Simulation summary

Within r²SCAN, a neutral indium monovacancy (V<sub>In</sub>) (site 4 of 5) in tetragonal MgLa<sub>3</sub>In<sub>12</sub> (P4/mmm, No. 123) (32-atom cell) is found to have an average outward breathing displacement of the defect's nearest neighbours of -0.049 Å and a max. displacement of host atoms of 0.218 Å.